Simulation summary

1. hydroxylated α-cristobalite SiO2(101) (single silanols, 4.9 OH/nm²), band of the symmetric C-H stretch of CH3 bonded to N (4 modes per cell) at the reacting site after the step O-SiMe3* + SiH(NMe2)3 → O-SiH(NMe2)2* + SiMe3(NMe2) (earlier: SiMe3(NMe2) binds at O-H and loses NMe2 as HNMe2), computational cell 1.6 nm² in area: rev-vdW-DF2 (remark: such values missed their lab check in r2SCAN+rVV10; the product may have lower forms) intensity-weighted ⟨ν̃_harm⟩ 2886 1/cm